Relaxed structures from a DFT study of a Si vacancy near the interface of HfO2/SiO2 on Si0.75Ge0.25(001) strained to Si

They can include metastable forms and reference structures, such as a clean host or a free molecule. Learned potentials proposed many of the starting structures, and made any amorphous part.

A periodic cell (Ge22H4Hf33O130Si99, charge -2), relaxed in r2SCAN:
288
Lattice="10.8885 0 0 0 10.8885 0 1.0626 -0.3853 38.1647" pbc="T T T"
O 2.806 2.752 0.053
O 8.277 8.123 0.098
Si 4.015 3.842 0.24
Si 9.445 9.255 0.217
Si 1.562 1.733 0.338
Si 1.966 7.043 0.311
Si 4.034 9.373 0.309
Si 7.172 6.971 0.409
Si 7.466 1.782 0.504
Si 9.102 3.55 0.504
Si 0.205 8.116 1.517
Ge 2.785 0.039 1.563
Si 5.633 2.746 1.62
Si 8.471 0.028 1.655
Ge 8.261 5.375 1.741
Si 3.029 5.484 1.655
Ge 5.553 8.158 1.652
Ge 10.919 2.732 1.779
Si 4.25 1.357 2.965
Ge 1.517 4.188 3.024
Si 9.764 6.77 2.983
Si 1.475 9.501 2.994
Ge 6.981 9.591 3.001
Si 6.87 4.07 3.142
Si 4.295 6.78 3.133
Si 9.72 1.274 3.197
Si 5.566 0.02 4.402
Ge 2.888 2.712 4.392
Ge 8.36 8.132 4.382
Si 2.866 8.174 4.394
Si 8.29 2.696 4.451
Si 5.606 5.438 4.538
Si 0.152 5.486 4.46
Si 0.207 10.819 4.497
Si 1.536 1.343 5.836
Si 6.918 1.353 5.788
Si 4.213 4.078 5.824
Si 9.677 4.077 5.808
Si 1.516 6.832 5.787
Si 4.237 9.523 5.798
Si 9.691 9.497 5.813
Si 6.994 6.796 5.852
Si 2.914 0.015 7.202
Ge 8.295 -0.02 7.169
Ge 5.551 2.688 7.203
Si 11.036 2.709 7.186
Si 8.358 5.449 7.218
Ge 2.846 5.45 7.195
Ge 11.02 8.125 7.215
Si 5.607 8.161 7.189
Si 9.673 1.352 8.561
Si 1.474 4.074 8.587
Ge 6.949 4.092 8.594
Si 4.266 6.786 8.573
Ge 1.518 9.549 8.596
Si 6.949 9.503 8.592
Si 4.219 1.332 8.652
Si 9.679 6.781 8.658
Si 5.643 -0.013 9.981
Si 10.971 -0.01 9.958
Ge 8.304 2.662 10.007
Si 2.856 2.764 9.961
Si 5.566 5.442 9.985
Si 11.035 5.403 10.012
Ge 2.915 8.138 9.993
Si 8.3 8.171 9.989
Si 1.437 1.386 11.233
Si 6.983 6.758 11.314
Si 4.31 9.521 11.345
Si 4.284 4.02 11.389
Si 9.578 4.138 11.357
Si 1.525 6.774 11.38
Si 9.634 9.55 11.415
Si 6.886 1.349 11.452
Ge 2.886 0.078 12.561
Ge 10.898 2.667 12.657
Si 2.963 5.461 12.727
Si 11.027 8.144 12.715
Si 5.754 2.853 12.848
Ge 8.041 5.249 12.825
Ge 5.661 8.11 12.764
Si 8.26 0.016 12.868
Ge 1.496 4.057 13.935
Si 1.567 9.55 13.91
Si 4.297 1.349 14.005
Si 9.615 6.761 13.959
Si 4.383 6.679 14.223
Si 9.513 1.456 14.28
Ge 6.991 9.478 14.364
Si 2.637 2.467 15.207
Si 10.83 5.249 15.228
Si 0.462 0.205 15.347
Si 3.266 8.651 15.33
Si 4.991 10.393 15.351
O 7.061 4.103 15.548
Si 6.124 5.478 15.562
Si 8.274 7.79 15.593
O 1.541 1.37 15.761
Si 8.432 3.196 15.76
O 9.742 4.188 15.936
O 7.119 6.697 15.97
H 0.708 5.922 16.306
O 3.104 3.266 16.567
H 5.197 -0.086 16.778
O 2.486 8.604 16.831
O 11.201 10.259 16.778
O 5.215 5.284 16.922
O 8.95 8.067 17.102
Si 1.303 9.331 17.677
Si 7.952 2.732 18.067
Si 2.629 3.352 18.095
O 1.114 3.968 18.238
O 10.041 5.897 18.218
Si 5.346 4.573 18.34
Si 9.813 7.494 18.341
O 6.485 3.42 18.357
O 11.25 8.231 18.416
O 2.701 1.868 18.721
O 9.308 3.419 18.752
O 3.839 4.173 18.833
Si 10.559 4.48 18.813
O 7.699 1.338 18.893
O 2.01 10.207 18.861
O 5.939 5.585 19.482
Si 2.088 0.724 19.646
O 9.025 7.75 19.79
O 0.58 1.239 20.015
O 6.721 10.059 20.081
Si 7.587 0.549 20.293
O 10.811 4.745 20.395
O 9.144 0.231 20.687
O 2.942 0.577 21.017
Si 6.41 5.173 20.967
Si 10.434 1.023 21.203
O 7.862 4.544 21.271
Si 9.229 7.99 21.373
Hf 6.048 8.781 21.389
O 7.036 1.271 21.644
O 5.319 4.136 21.618
O 6.4 6.646 21.686
O 3.295 5.758 21.819
O 10.385 8.956 21.773
Hf 9.764 4.466 21.956
O 10.092 2.415 22.052
O 4.202 8.232 22.064
O 9.364 6.584 22.243
O 7.875 8.559 22.193
O 2.849 3.156 22.317
Si 3.912 4.357 22.343
O 1.596 7.704 22.294
O 11.129 0.29 22.482
Si 3.056 7.184 22.521
O 5.479 10.248 22.666
Hf 3.137 1.041 22.909
O 11.318 4.825 23.306
Hf 0.737 9.237 23.27
O 2.635 9.956 23.431
Hf 7.609 6.621 23.47
Hf 6.608 0.879 23.559
O 4.913 1.939 23.673
O 1.613 1.829 23.904
O 3.869 4.582 24.008
O 6.494 4.996 23.982
Hf 10.464 1.546 24.091
O 8.43 1.98 24.098
O 8.886 4.865 24.113
O 3.378 7.193 24.197
O 5.917 7.602 24.221
Hf 4.499 9.191 24.235
Hf 1.867 3.838 24.328
O 11.494 7.834 24.806
Hf 10.452 6.041 24.875
O 8.751 7.453 24.934
O 10.661 10.607 24.873
O 6.251 10.181 24.981
Hf 5.066 5.92 25.139
O 3.734 0.351 25.201
Hf 7.53 3.6 25.153
O 11.011 3.075 25.409
O 6.599 1.686 25.631
O 1.399 5.487 25.624
Hf 4.562 2.197 25.821
O 2.738 3.016 26.055
O 5.613 4.011 26.097
O 3.744 8.785 26.15
Hf 2.189 7.326 26.152
O 6.718 6.281 26.486
O 3.783 6.027 26.66
O 8.628 9.768 26.651
Hf 6.849 -0.224 26.844
O 9.808 6.002 26.755
Hf 8.319 7.588 26.922
Hf 10.548 10.418 26.925
O 1.476 0.776 26.994
O 1.309 9.124 27.01
Hf 3.052 10.482 27.032
O 8.016 3.758 27.051
O 9.939 1.448 27.173
Hf 0.959 2.716 27.299
O 4.718 0.916 27.479
O 6.497 8.856 27.684
Hf 6.528 4.917 28.04
O 1.974 6.916 28.216
O 9.995 7.953 28.161
O 7.275 1.143 28.303
O 10.404 3.913 28.344
Hf 8.892 2.492 28.515
O 2.247 3.803 28.465
O 4.913 3.702 28.631
Hf 3.405 5.475 28.644
O 8.045 6.171 28.699
Hf 9.975 5.854 28.891
O 5.243 6.412 28.992
O 2.799 9.728 29.007
O 10.641 10.336 29.012
Hf 0.856 8.512 29.12
Hf 5.607 1.881 29.336
O 0.932 1.872 29.489
O 7.311 3.46 29.544
Hf 5.767 8.357 29.515
O 5.424 10.517 29.816
O 3.731 1.519 30.022
Hf 2.363 2.979 30.34
O 11.086 6.936 30.252
O 9.286 1.872 30.41
O 2.908 5.121 30.526
O 7.383 8.219 30.492
Hf 10.909 0.49 30.724
Hf 3.616 10.379 30.666
O 9.546 4.661 30.879
O 4.417 8.489 31.03
O 0.927 9.36 31.03
O 5.855 2.503 31.38
Hf 7.935 3.239 31.536
O 1.953 0.855 31.737
O 1.059 3.686 31.799
Si 10.578 4.5 32.104
Si 7.713 8.4 32.064
O 3.507 3.381 32.207
O 7.071 4.922 32.204
O 9.174 7.834 32.317
Hf 11.167 7.871 32.292
O 9.886 0.088 32.414
O 2.394 7.214 32.4
O 7.47 9.945 32.446
Hf 2.516 5.183 32.607
Si 4.835 2.599 32.657
O 7.811 1.696 32.757
O 11.236 5.814 32.764
O 3.206 9.835 32.845
O 6.506 7.584 32.879
O 4.259 1.111 33.008
Si 8.413 0.239 33.063
Si 2.744 0.474 33.133
O 4.723 5.944 33.069
Hf 4.051 7.951 33.106
O 9.751 3.584 33.197
Si 6.373 5.933 33.222
O 5.431 3.313 33.996
O 11.171 8.722 34.078
O 1.909 0.776 34.441
O 2.446 5.186 34.561
O 7.175 5.83 34.634
O 8.258 0.055 34.682
Si 9.966 3.425 34.869
O 3.414 7.593 34.955
O 11.496 2.878 35.188
O 8.769 2.492 35.383
O 9.62 4.905 35.4
O 9.242 7.455 35.369
O 3.472 2.524 35.452
Si 5.099 2.782 35.529
Si 10.738 8.129 35.516
O 6.18 1.546 35.632
Si 1.939 1.948 35.581
Si 8.47 6.05 35.612
Si 2.433 6.433 35.595
Si 7.793 1.223 35.705
O 11.809 6.96 35.833
O 5.424 3.763 36.784
O 10.797 9.184 36.772
O 1.833 1.252 37.031
O 2.82 5.855 37.059
O 7.843 5.971 37.099
O 8.111 0.757 37.2
H 10.646 3.574 37.332
H 5.748 9.561 37.263
O 3.984 7.892 37.974

A periodic cell (Ge22H4Hf33O130Si99, charge -1, net moment 1 μB), relaxed in r2SCAN:
288
Lattice="10.8885 0 0 0 10.8885 0 1.0626 -0.3853 38.1647" pbc="T T T"
O 2.815 2.752 0.069
O 8.283 8.124 0.114
Si 4.024 3.845 0.235
Si 9.451 9.255 0.211
Si 1.568 1.735 0.334
Si 1.973 7.043 0.303
Si 4.041 9.375 0.303
Si 7.178 6.969 0.405
Si 7.474 1.784 0.497
Si 9.111 3.552 0.499
Si 0.212 8.117 1.51
Ge 2.792 0.041 1.558
Si 8.48 0.03 1.648
Si 5.644 2.75 1.618
Si 3.037 5.486 1.649
Ge 5.559 8.158 1.645
Ge 8.266 5.373 1.739
Ge 10.924 2.733 1.775
Si 4.259 1.358 2.955
Ge 1.523 4.191 3.014
Si 9.771 6.769 2.974
Si 1.482 9.502 2.986
Ge 6.987 9.592 2.989
Si 6.879 4.072 3.144
Si 4.301 6.783 3.127
Si 9.728 1.275 3.192
Si 5.574 0.021 4.391
Ge 2.896 2.714 4.378
Si 8.301 2.695 4.448
Ge 8.367 8.134 4.368
Si 2.872 8.176 4.388
Si 5.612 5.444 4.534
Si 0.159 5.487 4.45
Si 0.216 10.819 4.489
Si 1.549 1.344 5.823
Si 6.926 1.349 5.78
Si 4.217 4.08 5.813
Si 9.688 4.079 5.802
Si 1.52 6.833 5.776
Si 7.003 6.803 5.845
Si 4.244 9.528 5.787
Si 9.699 9.494 5.799
Si 2.92 0.015 7.194
Ge 8.306 -0.026 7.157
Ge 5.556 2.687 7.188
Si 11.053 2.708 7.174
Ge 2.85 5.452 7.182
Si 8.367 5.453 7.207
Ge 11.027 8.126 7.204
Si 5.613 8.17 7.18
Si 9.696 1.339 8.537
Si 4.227 1.334 8.64
Si 1.487 4.076 8.577
Ge 6.953 4.091 8.572
Si 4.261 6.799 8.552
Si 9.687 6.782 8.646
Ge 1.525 9.548 8.586
Si 6.959 9.506 8.586
Si 5.571 5.458 9.948
Si 5.64 -0.017 9.975
Si 10.985 -0.014 9.954
Ge 8.332 2.662 9.962
Si 2.859 2.754 9.954
Si 11.048 5.409 9.998
Ge 2.917 8.143 9.989
Si 8.311 8.171 9.982
Si 1.445 1.383 11.239
Si 9.609 4.111 11.323
Si 6.969 6.764 11.293
Si 4.32 9.515 11.348
Si 6.955 1.323 11.41
Si 4.26 4.078 11.356
Si 1.526 6.777 11.375
Si 9.644 9.546 11.409
Ge 2.901 0.078 12.563
Ge 10.9 2.653 12.662
Si 5.702 2.795 12.722
Ge 8.038 5.212 12.737
Si 2.948 5.476 12.745
Si 11.013 8.126 12.713
Ge 5.662 8.1 12.768
Si 8.282 0.001 12.877
Ge 1.483 4.056 13.939
Si 1.561 9.547 13.918
Si 9.576 6.724 13.957
Si 4.303 1.358 14.052
Si 4.374 6.686 14.237
Si 9.51 1.453 14.292
Ge 6.993 9.466 14.36
Si 2.628 2.488 15.228
Si 10.802 5.232 15.23
Si 3.259 8.657 15.345
Si 0.459 0.203 15.357
Si 5.007 10.385 15.37
O 7.02 4.102 15.481
Si 6.086 5.477 15.592
Si 8.256 7.773 15.602
O 1.552 1.361 15.748
Si 8.389 3.191 15.769
O 9.704 4.177 15.918
O 7.093 6.689 15.976
H 0.67 5.927 16.299
O 3.084 3.281 16.582
H 5.226 -0.095 16.792
O 2.481 8.608 16.835
O 11.198 10.256 16.778
O 5.186 5.277 16.941
O 8.95 8.053 17.089
Si 1.296 9.33 17.691
Si 7.921 2.729 18.08
Si 2.604 3.35 18.117
O 1.088 3.961 18.235
O 10.025 5.888 18.209
O 6.451 3.413 18.339
Si 9.802 7.486 18.347
Si 5.32 4.57 18.368
O 11.241 8.219 18.404
O 2.683 1.858 18.715
O 9.285 3.417 18.732
Si 10.537 4.476 18.826
O 7.672 1.333 18.889
O 3.812 4.174 18.853
O 1.999 10.206 18.868
O 5.932 5.578 19.489
Si 2.078 0.722 19.662
O 9.012 7.751 19.783
O 0.572 1.239 20.022
O 6.706 10.054 20.078
Si 7.573 0.542 20.296
O 10.79 4.739 20.398
O 9.136 0.233 20.666
O 2.939 0.576 21.023
Si 6.408 5.175 20.981
Si 10.418 1.022 21.208
O 7.858 4.535 21.261
Si 9.221 7.992 21.371
Hf 6.039 8.787 21.405
O 7.03 1.266 21.647
O 5.315 4.137 21.622
O 6.404 6.651 21.686
O 3.293 5.757 21.818
O 10.391 8.95 21.751
Hf 9.751 4.464 21.976
O 10.079 2.415 22.05
O 4.194 8.231 22.057
O 9.35 6.584 22.235
O 7.875 8.571 22.194
O 2.85 3.152 22.32
Si 3.908 4.357 22.349
O 1.59 7.699 22.295
O 11.102 0.283 22.487
Si 3.051 7.183 22.522
O 5.46 10.258 22.672
Hf 3.139 1.039 22.922
O 11.315 4.826 23.306
Hf 0.728 9.231 23.269
O 2.622 9.953 23.431
Hf 7.607 6.633 23.481
Hf 6.602 0.881 23.569
O 4.911 1.946 23.682
O 1.605 1.824 23.899
O 3.863 4.586 24.01
O 6.494 5.004 23.98
Hf 10.457 1.54 24.099
O 8.424 1.982 24.098
O 8.884 4.867 24.109
O 3.376 7.196 24.197
O 5.913 7.61 24.218
Hf 4.489 9.194 24.242
Hf 1.862 3.836 24.33
O 11.491 7.83 24.806
Hf 10.451 6.038 24.884
O 8.754 7.456 24.939
O 10.656 10.602 24.876
O 6.248 10.183 24.982
Hf 5.063 5.923 25.139
O 3.73 0.351 25.194
Hf 7.525 3.602 25.156
O 11.008 3.075 25.409
O 6.598 1.686 25.637
O 1.399 5.484 25.627
Hf 4.562 2.198 25.831
O 2.736 3.011 26.052
O 5.609 4.012 26.09
Hf 2.186 7.324 26.154
O 3.741 8.786 26.152
O 6.718 6.278 26.483
O 3.782 6.028 26.66
O 8.624 9.766 26.654
Hf 6.847 -0.229 26.849
O 9.805 5.997 26.76
Hf 8.317 7.588 26.929
Hf 10.544 10.415 26.929
O 1.471 0.775 26.992
O 1.306 9.121 27.011
Hf 3.045 10.481 27.035
O 8.013 3.756 27.051
O 9.935 1.446 27.171
Hf 0.956 2.714 27.302
O 4.712 0.908 27.478
O 6.494 8.851 27.685
Hf 6.526 4.916 28.042
O 1.971 6.913 28.217
O 9.992 7.95 28.164
O 7.272 1.139 28.304
O 10.401 3.909 28.347
Hf 8.889 2.489 28.516
O 2.248 3.799 28.464
O 4.915 3.691 28.621
Hf 3.402 5.473 28.643
O 8.042 6.17 28.701
Hf 9.972 5.851 28.896
O 5.241 6.406 28.993
O 2.796 9.726 29.005
O 10.639 10.334 29.014
Hf 0.854 8.51 29.121
Hf 5.607 1.878 29.34
O 0.931 1.869 29.49
O 7.31 3.459 29.546
Hf 5.767 8.352 29.518
O 5.42 10.511 29.814
O 3.731 1.516 30.026
Hf 2.363 2.975 30.342
O 11.085 6.934 30.256
O 9.284 1.87 30.412
O 2.909 5.117 30.526
O 7.383 8.217 30.494
Hf 10.908 0.488 30.726
Hf 3.613 10.374 30.666
O 9.545 4.66 30.882
O 4.414 8.484 31.031
O 0.93 9.359 31.03
O 5.856 2.499 31.382
Hf 7.935 3.236 31.537
O 1.953 0.855 31.74
O 1.059 3.686 31.8
Si 10.579 4.5 32.105
Si 7.713 8.4 32.066
O 3.508 3.38 32.209
O 7.072 4.919 32.209
O 9.174 7.836 32.324
Hf 11.167 7.869 32.29
O 9.887 0.085 32.416
O 2.395 7.212 32.401
O 7.468 9.945 32.449
Hf 2.518 5.182 32.605
Si 4.836 2.597 32.658
O 7.813 1.697 32.765
O 11.236 5.813 32.767
O 3.208 9.834 32.846
O 6.505 7.582 32.881
O 4.26 1.111 33.017
Si 8.414 0.237 33.064
Si 2.746 0.473 33.134
O 4.723 5.941 33.073
Hf 4.053 7.95 33.105
O 9.754 3.582 33.2
Si 6.373 5.932 33.222
O 5.433 3.312 33.997
O 11.177 8.718 34.081
O 1.913 0.775 34.446
O 2.443 5.182 34.563
O 7.176 5.83 34.638
O 8.261 0.053 34.685
Si 9.968 3.424 34.868
O 3.415 7.592 34.958
O 11.497 2.877 35.197
O 8.775 2.492 35.393
O 9.623 4.902 35.405
O 9.246 7.454 35.379
O 3.476 2.525 35.464
Si 5.103 2.782 35.527
Si 10.743 8.125 35.515
O 6.183 1.547 35.64
Si 1.942 1.949 35.58
Si 8.473 6.048 35.608
Si 2.435 6.431 35.591
Si 7.796 1.223 35.702
O 11.812 6.96 35.848
O 5.429 3.763 36.786
O 10.798 9.185 36.773
O 1.838 1.254 37.035
O 2.827 5.852 37.059
O 7.849 5.968 37.101
O 8.111 0.756 37.203
H 10.663 3.589 37.336
H 5.759 9.565 37.261
O 3.99 7.895 37.976

A periodic cell (Ge22H4Hf33O130Si99, charge +1, net moment 1 μB), relaxed in r2SCAN:
288
Lattice="10.8885 0 0 0 10.8885 0 1.0626 -0.3853 38.1647" pbc="T T T"
O 2.82 2.755 0.114
Si 4.029 3.849 0.218
O 8.288 8.123 0.159
Si 9.456 9.256 0.193
Si 1.567 1.738 0.319
Si 1.978 7.04 0.276
Si 4.05 9.381 0.286
Si 7.181 6.963 0.389
Si 7.48 1.784 0.472
Si 9.119 3.554 0.481
Si 0.221 8.118 1.502
Ge 2.796 0.041 1.557
Si 8.486 0.035 1.64
Si 5.656 2.755 1.613
Si 3.04 5.49 1.644
Ge 5.562 8.16 1.643
Ge 8.27 5.363 1.742
Ge 10.922 2.733 1.778
Si 4.269 1.361 2.935
Si 9.776 6.767 2.948
Ge 1.527 4.193 2.994
Si 1.486 9.501 2.977
Ge 6.992 9.596 2.97
Si 6.882 4.069 3.148
Si 4.3 6.787 3.118
Si 9.729 1.274 3.188
Si 5.579 0.022 4.387
Ge 2.902 2.715 4.372
Si 0.155 5.482 4.444
Ge 8.371 8.131 4.359
Si 2.874 8.179 4.387
Si 8.306 2.691 4.455
Si 5.61 5.449 4.533
Si 0.221 10.818 4.485
Si 1.559 1.343 5.81
Si 6.933 1.338 5.777
Si 4.218 4.08 5.804
Si 9.696 4.075 5.797
Si 1.516 6.828 5.76
Si 7.005 6.809 5.835
Si 4.247 9.534 5.776
Si 9.706 9.483 5.783
Si 2.925 0.016 7.193
Ge 8.314 -0.047 7.158
Ge 5.557 2.681 7.185
Si 11.069 2.705 7.17
Ge 2.84 5.45 7.182
Si 8.37 5.453 7.198
Ge 11.031 8.123 7.208
Si 5.615 8.181 7.176
Si 9.722 1.314 8.51
Ge 6.956 4.09 8.55
Si 4.245 6.818 8.526
Si 4.232 1.334 8.638
Si 1.492 4.069 8.585
Si 9.684 6.774 8.638
Ge 1.53 9.547 8.579
Si 6.961 9.5 8.596
Ge 8.342 2.631 9.913
Si 5.547 5.462 9.905
Si 5.639 -0.014 9.985
Si 10.999 -0.022 9.966
Si 2.868 2.746 9.968
Si 11.05 5.415 10.001
Ge 2.914 8.15 10.001
Si 8.323 8.159 9.994
Si 1.463 1.375 11.252
Si 9.64 4.03 11.281
Si 4.259 4.115 11.345
Si 6.905 6.771 11.263
Si 6.996 1.319 11.395
Si 1.522 6.775 11.382
Si 4.329 9.515 11.357
Si 9.647 9.54 11.415
Ge 2.945 0.104 12.591
Ge 8.037 5.177 12.608
Ge 10.914 2.625 12.696
Si 5.808 2.896 12.658
Si 10.991 8.102 12.72
Si 2.947 5.491 12.766
Ge 5.658 8.102 12.796
Si 8.304 0.001 12.891
Ge 1.48 4.065 13.942
Si 1.565 9.547 13.929
Si 9.527 6.68 13.99
Si 4.378 1.438 14.078
Si 9.511 1.449 14.326
Si 4.366 6.702 14.267
Ge 7.002 9.475 14.361
Si 2.646 2.518 15.249
Si 10.794 5.214 15.257
Si 0.473 0.201 15.372
O 7.042 4.167 15.412
Si 3.26 8.683 15.369
Si 5.027 10.421 15.384
Si 6.058 5.497 15.641
Si 8.231 7.779 15.643
O 1.603 1.34 15.696
Si 8.362 3.199 15.811
O 9.703 4.152 15.915
O 7.045 6.728 16.008
H 0.66 5.955 16.291
O 3.058 3.31 16.599
H 5.279 -0.082 16.804
O 2.49 8.625 16.842
O 11.215 10.265 16.783
O 5.155 5.261 16.958
O 8.966 8.063 17.083
Si 1.302 9.339 17.721
Si 7.886 2.733 18.118
Si 2.572 3.357 18.146
O 1.056 3.965 18.226
O 10.014 5.891 18.184
O 6.408 3.403 18.316
Si 5.289 4.569 18.406
Si 9.802 7.486 18.368
O 11.246 8.212 18.39
O 2.661 1.855 18.701
O 9.255 3.433 18.713
Si 10.513 4.486 18.845
O 7.645 1.328 18.885
O 3.777 4.185 18.872
O 2.006 10.213 18.879
O 5.931 5.575 19.493
Si 2.076 0.73 19.688
O 9.007 7.757 19.778
O 0.566 1.24 20.025
O 6.693 10.049 20.07
Si 7.561 0.531 20.305
O 10.768 4.754 20.402
O 9.133 0.238 20.636
O 2.947 0.587 21.029
Si 6.409 5.183 20.998
Si 10.405 1.025 21.212
O 7.856 4.529 21.242
Si 9.216 8.002 21.377
Hf 6.029 8.799 21.427
O 7.029 1.262 21.648
O 5.31 4.143 21.619
O 6.411 6.663 21.682
O 10.401 8.951 21.722
O 3.291 5.759 21.815
O 10.068 2.422 22.04
Hf 9.738 4.466 22.003
O 4.185 8.233 22.04
O 9.336 6.591 22.227
O 7.878 8.591 22.196
O 2.852 3.153 22.321
O 1.583 7.698 22.292
Si 3.905 4.362 22.355
O 11.076 0.282 22.489
Si 3.046 7.186 22.52
O 5.44 10.276 22.677
Hf 3.146 1.044 22.943
O 11.313 4.832 23.304
Hf 0.722 9.23 23.267
O 2.611 9.956 23.427
Hf 7.606 6.653 23.495
Hf 6.599 0.887 23.584
O 4.913 1.961 23.691
O 1.597 1.825 23.893
O 3.859 4.595 24.012
O 6.493 5.019 23.973
Hf 10.451 1.54 24.108
O 8.419 1.992 24.094
O 8.883 4.874 24.1
O 3.375 7.205 24.193
O 5.909 7.626 24.209
Hf 1.859 3.839 24.332
Hf 4.477 9.204 24.25
O 11.489 7.83 24.804
Hf 10.451 6.04 24.892
O 8.76 7.464 24.944
O 10.652 10.602 24.877
O 6.245 10.189 24.983
Hf 5.06 5.932 25.136
O 3.726 0.356 25.185
Hf 7.519 3.609 25.156
O 11.004 3.083 25.407
O 6.599 1.691 25.642
O 1.399 5.487 25.628
Hf 4.562 2.207 25.841
O 2.733 3.012 26.05
O 5.606 4.019 26.082
Hf 2.183 7.328 26.154
O 3.738 8.791 26.155
O 6.718 6.28 26.477
O 3.782 6.035 26.659
O 8.621 9.768 26.656
O 9.802 5.995 26.763
Hf 6.843 -0.231 26.854
Hf 8.314 7.593 26.934
Hf 10.54 10.418 26.929
O 1.466 0.779 26.992
O 1.3 9.123 27.01
Hf 3.039 10.486 27.035
O 8.009 3.758 27.05
O 9.931 1.45 27.166
Hf 0.949 2.718 27.3
O 4.707 0.907 27.478
O 6.497 8.844 27.685
Hf 6.522 4.92 28.039
O 1.963 6.91 28.217
O 9.989 7.948 28.167
O 7.268 1.137 28.306
O 10.396 3.909 28.351
Hf 8.883 2.489 28.513
O 2.245 3.797 28.465
O 4.911 3.683 28.61
Hf 3.396 5.474 28.638
O 8.037 6.171 28.702
Hf 9.967 5.851 28.895
O 5.236 6.402 28.993
O 2.79 9.724 29
O 10.635 10.335 29.015
Hf 0.851 8.511 29.117
Hf 5.603 1.877 29.335
O 0.927 1.868 29.493
O 7.304 3.458 29.545
Hf 5.768 8.347 29.516
O 5.412 10.5 29.807
O 3.73 1.511 30.033
Hf 2.361 2.972 30.339
O 11.078 6.938 30.262
O 9.275 1.868 30.414
O 2.907 5.118 30.526
O 7.383 8.215 30.498
Hf 10.903 0.488 30.722
Hf 3.607 10.368 30.658
O 9.539 4.656 30.89
O 4.412 8.478 31.034
O 0.935 9.361 31.028
O 5.857 2.491 31.384
Hf 7.931 3.232 31.529
O 1.951 0.856 31.746
O 1.06 3.688 31.801
Si 10.579 4.5 32.105
Si 7.71 8.404 32.068
O 3.508 3.381 32.21
O 7.073 4.915 32.217
O 9.17 7.843 32.341
Hf 11.162 7.867 32.272
O 9.886 0.082 32.42
O 2.391 7.213 32.404
O 7.459 9.95 32.452
Hf 2.515 5.183 32.591
Si 4.834 2.597 32.653
O 7.816 1.705 32.785
O 11.232 5.813 32.771
O 6.503 7.583 32.886
O 3.212 9.835 32.851
O 4.258 1.12 33.044
Si 8.412 0.238 33.058
Si 2.747 0.472 33.133
O 4.721 5.94 33.078
Hf 4.054 7.951 33.091
O 9.763 3.58 33.21
Si 6.37 5.933 33.218
O 5.431 3.315 33.998
O 11.191 8.707 34.082
O 1.917 0.775 34.453
O 2.433 5.175 34.563
O 7.173 5.832 34.642
O 8.264 0.048 34.687
Si 9.971 3.423 34.863
O 3.418 7.592 34.964
O 11.497 2.879 35.222
O 8.787 2.49 35.421
O 9.624 4.896 35.423
O 9.251 7.452 35.403
O 3.479 2.526 35.497
Si 5.104 2.781 35.513
Si 10.753 8.117 35.504
Si 1.944 1.952 35.571
Si 8.475 6.044 35.595
Si 2.438 6.43 35.573
Si 7.799 1.222 35.688
O 6.187 1.553 35.657
O 11.822 6.965 35.885
O 5.429 3.763 36.788
O 10.793 9.185 36.772
O 1.837 1.258 37.041
O 2.841 5.844 37.051
O 7.852 5.966 37.103
O 8.103 0.747 37.202
H 10.7 3.626 37.345
H 5.769 9.576 37.252
O 3.997 7.899 37.988
